First-principles data

crystal; space group; case; functional; remark; lowest barrier to long-range interstitial Cu migration with the HSE06 hybrid functional [eV]
Dy₂Pd₂O₇ pyrochlore; -; ion: Cu, by: interstitial, directions: 1; a search for hops corrected in HSE06 (with a learned potential, which alone relaxed some or all structures); -; 2.13
monoclinic PrFeGe₂O₇; P2₁/c; ion: Cu, by: interstitial, directions: 1; a search for hops corrected in HSE06 (with a learned potential, which alone relaxed some or all structures); -; 0.77
cubic NaBaGeTaO₆; F-43m; ion: Cu, by: interstitial, directions: 1; HSE06 (on a learned potential's structures, which DFT didn't relax again where its forces were small, with any size correction from that potential's own relaxations, and in HSE06's lattice); -; 2.87
tetragonal Ca₃V₂H₄Si₂O₈; I4₁/acd; ion: Cu, by: interstitial, directions: 1; a search for hops corrected in HSE06 (with a learned potential, which alone relaxed some or all structures); -; 3.88
La2MgHfO6; P21/c; ion: Cu, by: interstitial, directions: 1; HSE06 (on a learned potential's structures, which DFT didn't relax again where its forces were small, with any size correction from that potential's own relaxations, and in HSE06's lattice); -; 0.58
monoclinic Ni₆V₂O₉; C2/m; -; HSE06 (on a learned potential's structures, which DFT didn't relax again where its forces were small, with any size correction from that potential's own relaxations, and in HSE06's lattice); -; 0.17
orthorhombic CdV₂O₄(OH)₂; Pnma; ion: Cu, by: interstitial, directions: 1; a search for hops corrected in HSE06 (with a learned potential, which alone relaxed some or all structures); here with no correction for the supercell's size; 0.82
trigonal Al₄Mo₂O₉; P-3c1; -; a search for hops corrected in HSE06 (with a learned potential, which alone relaxed some or all structures); here with no correction for the supercell's size; 1.71
Sc2Hf5O13; P1; ion: Cu, by: interstitial, directions: 1; HSE06 (on a learned potential's structures, which DFT didn't relax again where its forces were small, with any size correction from that potential's own relaxations, and in HSE06's lattice); here with no correction for the supercell's size; 1.53
Ba3Lu4O9; R32; -; a search for hops corrected in HSE06 (with a learned potential, which alone relaxed some or all structures); here with no correction for the supercell's size; 1.19
monoclinic LiCa₃ErO₅; Cc; -; a search for hops corrected in HSE06 (with a learned potential, which alone relaxed some or all structures); -; 1.39
CoAlO3; R-3; ion: Cu, by: interstitial, directions: 1; a search for hops corrected in HSE06 (with a learned potential, which alone relaxed some or all structures); -; 3.17